Relaxed structures from a DFT study of Hf on Al's site next to Si on Al's site in LaAlO3 (R-3c)

They can include metastable forms, forms that only their symmetry keeps from distorting, and reference structures, such as a clean host or a free molecule. Many lattices were held, and may come from another functional. Learned potentials proposed many of the starting structures, and made any amorphous part.

A supercell with the defect (14 Al, 1 Hf, 16 La, 48 O and 1 Si atoms, charge +2), relaxed in r2SCAN:
80
Lattice="0 -6.1994 8.7408 -5.3688 3.0997 8.7408 -5.3688 -3.0997 -8.7408" pbc="T T T"
La -5.352 -3.103 -5.35
Al -2.687 -1.551 -4.366
O -6.692 -2.401 -3.354
O -4.004 -2.427 -3.299
O -5.378 -4.722 -3.173
Al -5.372 -3.1 -2.177
O -5.366 -1.467 -1.2
La -5.375 -6.115 -1.117
La -7.984 -1.587 -1.121
La -2.754 -1.595 -1.143
O -6.73 -3.779 -1.049
O -4.059 -3.795 -0.992
Al -2.686 -4.649 0.001
Al -5.377 0.002 0.006
Hf -0.015 -0.007 0.016
O -6.686 -5.559 0.978
O -9.281 -0.979 0.99
O -3.991 -5.537 1.051
La -5.385 -3.107 1.099
O -1.415 -1.006 1.139
O -6.638 -0.897 1.079
O -3.932 -0.89 1.052
O -7.99 -3.239 1.269
O -2.722 -3.148 1.299
O -5.339 -7.823 1.382
Al -5.371 -6.173 2.223
Al -8.024 -1.574 2.208
Si -2.711 -1.572 2.208
O -5.39 -4.52 3.126
O -2.669 0.021 3.092
O -8.11 0.11 3.12
La -2.697 -4.666 3.297
La -8.04 -4.65 3.301
O -9.452 -2.219 3.313
O -4.013 -2.168 3.284
O -1.454 -2.23 3.34
La -5.392 0.001 3.286
O -6.761 -6.848 3.357
O -4.052 -6.833 3.433
O -6.73 -2.216 3.412
Al -5.376 -3.107 4.38
Al 0 -3.103 4.376
Al -2.691 1.551 4.385
O -4 -3.974 5.335
O -6.704 0.626 5.33
O -6.672 -4.007 5.42
O -1.315 -3.963 5.424
O -9.358 -3.941 5.361
O -3.993 0.623 5.376
La -5.375 -6.189 5.476
La -8.046 -1.561 5.466
La -2.704 -1.552 5.48
O -8.087 -6.304 5.621
O -2.635 -6.305 5.624
O -5.339 -1.677 5.617
Al -8.036 -4.63 6.547
Al -2.719 -4.626 6.544
Al -5.372 -0.027 6.53
O -5.412 1.62 7.379
O -8.022 -2.976 7.502
O -2.759 -2.97 7.496
La -5.381 -3.109 7.645
O -4.085 -5.322 7.69
O -9.391 -5.206 7.673
O -6.744 -0.637 7.726
O -6.756 -5.352 7.76
O -1.47 -5.232 7.763
O -4.051 -0.64 7.77
Al -2.686 -1.55 8.746
O -6.687 -2.387 9.761
O -4.019 -2.417 9.802
La -7.995 -4.605 9.862
La -2.761 -4.585 9.866
La -5.341 -0.105 9.86
O -5.358 -4.741 9.965
Al -5.374 -3.103 10.931
O -5.388 -1.472 11.913
O -6.737 -3.78 12.055
O -4.051 -3.817 12.094
La -5.368 -3.078 14.117

A supercell with the defect (14 Al, 1 Hf, 16 La, 48 O and 1 Si atoms, charge +2), relaxed in HSE06:
80
Lattice="0 -6.1994 8.7408 -5.3688 3.0997 8.7408 -5.3688 -3.0997 -8.7408" pbc="T T T"
La -5.355 -3.11 -5.343
Al -2.687 -1.551 -4.365
Al -8.06 -1.546 -4.352
O -6.689 -2.414 -3.366
O -3.997 -2.449 -3.305
O -5.378 -4.736 -3.153
Al -5.372 -3.1 -2.175
O -5.365 -1.448 -1.224
La -5.377 -6.11 -1.115
La -7.979 -1.592 -1.122
La -2.757 -1.599 -1.141
O -6.732 -3.759 -1.039
O -4.066 -3.782 -0.973
Al -2.685 -4.65 -0.001
Hf -0.014 -0.006 0.015
O -6.681 -5.581 0.96
O -3.983 -5.562 1.043
O -9.276 -0.999 0.961
O -3.919 -0.908 1.033
La -5.382 -3.104 1.101
O -1.402 -1.034 1.128
O -6.627 -0.923 1.072
O -7.987 -3.26 1.296
O -2.724 -3.164 1.328
O -5.334 -7.851 1.411
Al -5.37 -6.179 2.223
Al -8.027 -1.574 2.204
Si -2.708 -1.573 2.206
O -5.392 -4.503 3.101
O -2.665 0.033 3.061
O -8.113 0.127 3.091
La -8.036 -4.651 3.302
La -2.698 -4.665 3.299
O -9.462 -2.196 3.317
O -4.02 -2.142 3.287
La -5.391 -0.003 3.286
O -6.767 -6.827 3.368
O -6.739 -2.202 3.432
O -1.466 -2.215 3.357
O -4.057 -6.814 3.455
Al -10.736 -3.104 4.377
Al -5.378 -3.109 4.381
O -9.348 -3.954 5.34
O -3.991 -3.989 5.315
O -6.699 0.606 5.308
O -6.663 -4.033 5.414
O -1.305 -3.985 5.42
O -3.988 0.6 5.364
La -5.372 -6.187 5.475
La -8.045 -1.559 5.463
La -2.708 -1.551 5.475
O -8.091 -6.322 5.649
O -5.338 -1.694 5.643
O -2.631 -6.322 5.652
Al -8.039 -4.629 6.55
Al -2.717 -4.625 6.549
Al -5.373 -0.021 6.53
O -5.416 1.649 7.349
O -8.02 -2.954 7.474
O -2.763 -2.949 7.469
La -5.381 -3.111 7.645
O -4.096 -5.296 7.698
O -9.405 -5.176 7.686
O -6.751 -0.61 7.735
O -6.767 -5.335 7.784
O -1.476 -5.211 7.793
O -4.056 -0.618 7.787
Al -5.38 -6.195 8.746
Al -2.686 -1.55 8.746
O -6.68 -2.4 9.742
O -4.017 -2.435 9.791
La -7.993 -4.6 9.864
La -2.767 -4.584 9.87
La -5.34 -0.109 9.86
O -5.358 -4.76 9.991
Al -5.375 -3.103 10.931
O -5.389 -1.458 11.893
O -6.743 -3.758 12.062
O -4.053 -3.803 12.107
La -5.368 -3.072 14.108

A supercell with the defect (14 Al, 1 Hf, 16 La, 48 O and 1 Si atoms, charge +2), relaxed in PBEsol:
80
Lattice="0 -6.1994 8.7408 -5.3688 3.0997 8.7408 -5.3688 -3.0997 -8.7408" pbc="T T T"
La -5.355 -3.112 -5.342
Al -2.687 -1.551 -4.366
O -6.699 -2.425 -3.363
O -4.005 -2.45 -3.318
O -5.381 -4.741 -3.145
Al -5.372 -3.1 -2.176
O -5.362 -1.442 -1.233
La -5.376 -6.113 -1.116
La -7.979 -1.59 -1.121
La -2.753 -1.6 -1.141
O -6.723 -3.757 -1.025
O -4.056 -3.772 -0.977
Al -2.685 -4.647 0.002
Al -5.376 0.002 0.007
Hf -0.015 -0.007 0.015
O -6.69 -5.602 0.956
O -3.995 -5.572 1.024
O -9.285 -1.026 0.956
O -3.933 -0.916 1.033
La -5.384 -3.103 1.096
O -1.412 -1.044 1.11
O -6.638 -0.928 1.058
O -7.981 -3.272 1.312
O -2.734 -3.178 1.337
O -5.332 -7.864 1.432
Al -5.37 -6.177 2.223
Al -8.026 -1.575 2.206
Si -2.711 -1.574 2.207
O -5.394 -4.492 3.084
O -2.66 0.046 3.053
O -8.12 0.137 3.076
La -8.037 -4.654 3.306
La -2.695 -4.668 3.301
O -9.453 -2.191 3.33
O -4.017 -2.137 3.306
La -5.394 0.001 3.286
O -6.756 -6.818 3.384
O -6.731 -2.182 3.436
O -1.455 -2.207 3.358
O -4.047 -6.793 3.457
Al -5.375 -3.107 4.378
Al -0.002 -3.102 4.375
Al -2.692 1.55 4.385
O -9.358 -3.965 5.346
O -4 -4.009 5.311
O -6.711 0.584 5.307
O -4 0.592 5.347
O -6.671 -4.04 5.396
O -1.315 -3.99 5.407
La -5.373 -6.188 5.476
La -8.048 -1.56 5.462
La -2.708 -1.548 5.475
O -8.099 -6.329 5.661
O -2.623 -6.332 5.666
O -5.335 -1.706 5.659
Al -8.036 -4.628 6.549
Al -2.718 -4.624 6.547
Al -5.373 -0.023 6.53
O -5.419 1.662 7.328
O -8.008 -2.945 7.462
O -2.77 -2.938 7.454
La -5.382 -3.115 7.649
O -4.083 -5.293 7.711
O -9.392 -5.163 7.707
O -6.757 -5.325 7.779
O -1.464 -5.184 7.796
O -6.738 -0.6 7.754
O -4.044 -0.595 7.789
Al -2.686 -1.55 8.746
O -6.691 -2.411 9.746
O -4.027 -2.438 9.775
La -7.996 -4.6 9.86
La -2.765 -4.583 9.866
La -5.337 -0.108 9.859
O -5.36 -4.766 9.999
Al -5.375 -3.103 10.93
O -5.386 -1.453 11.885
O -6.734 -3.758 12.076
O -4.043 -3.79 12.103
La -5.366 -3.068 14.108

A supercell with the defect (14 Al, 1 Hf, 16 La, 48 O and 1 Si atoms, charge +2), relaxed in RPBE:
80
Lattice="0 -6.1994 8.7408 -5.3688 3.0997 8.7408 -5.3688 -3.0997 -8.7408" pbc="T T T"
La -5.355 -3.11 -5.345
Al -2.687 -1.551 -4.365
O -6.693 -2.415 -3.363
O -4.001 -2.444 -3.309
O -5.378 -4.736 -3.153
Al -5.372 -3.1 -2.176
O -5.365 -1.45 -1.222
La -5.376 -6.114 -1.116
La -7.982 -1.588 -1.123
La -2.752 -1.596 -1.14
O -6.73 -3.763 -1.036
O -4.06 -3.781 -0.979
Al -2.685 -4.648 0.002
Al -5.376 0.001 0.007
Hf -0.014 -0.007 0.015
O -6.685 -5.592 0.956
O -3.99 -5.567 1.034
O -9.275 -1.014 0.959
O -3.928 -0.903 1.033
La -5.384 -3.104 1.095
O -1.408 -1.04 1.124
O -6.633 -0.92 1.071
O -7.978 -3.264 1.303
O -2.733 -3.172 1.327
O -5.331 -7.853 1.424
Al -5.37 -6.174 2.224
Al -8.024 -1.575 2.208
Si -2.713 -1.575 2.209
O -5.395 -4.496 3.09
O -2.661 0.042 3.064
O -8.123 0.132 3.085
La -8.039 -4.653 3.304
La -2.695 -4.668 3.299
O -9.459 -2.197 3.318
O -4.023 -2.142 3.299
La -5.394 0.003 3.284
O -6.761 -6.824 3.373
O -6.736 -2.19 3.437
O -1.46 -2.218 3.36
O -4.052 -6.802 3.457
Al -5.375 -3.107 4.378
Al -0.001 -3.102 4.375
Al -2.691 1.55 4.384
O -9.351 -3.954 5.344
O -3.994 -4 5.31
O -6.705 0.593 5.308
O -6.665 -4.036 5.405
O -1.309 -3.984 5.419
O -3.994 0.597 5.358
La -5.373 -6.19 5.478
La -8.049 -1.56 5.465
La -2.706 -1.549 5.478
O -8.097 -6.323 5.65
O -2.62 -6.326 5.657
O -5.334 -1.702 5.653
Al -8.034 -4.628 6.546
Al -2.72 -4.624 6.545
Al -5.373 -0.027 6.529
O -5.419 1.651 7.336
O -8.011 -2.953 7.472
O -2.773 -2.946 7.464
La -5.382 -3.113 7.649
O -4.09 -5.301 7.698
O -9.396 -5.169 7.69
O -6.743 -0.605 7.745
O -6.763 -5.337 7.778
O -1.475 -5.196 7.793
O -4.05 -0.605 7.79
Al -2.686 -1.55 8.746
O -6.687 -2.402 9.748
O -4.02 -2.432 9.787
La -7.997 -4.603 9.86
La -2.762 -4.585 9.868
La -5.339 -0.106 9.86
O -5.358 -4.758 9.988
Al -5.375 -3.103 10.931
O -5.389 -1.458 11.893
O -6.738 -3.764 12.067
O -4.049 -3.801 12.103
La -5.366 -3.071 14.111
